Compound & Case & Functional & Permanent electric dipole moment [D] \\
\hline
gaseous RhMe2 & name: dimethylrhodium & ωB97M-V without VV10//ωB97X-D3(BJ) & 1.59 \\
gaseous BaCl2 & name: barium dichloride & ωB97M-V without VV10//ωB97X-D3(BJ) & 6.86 \\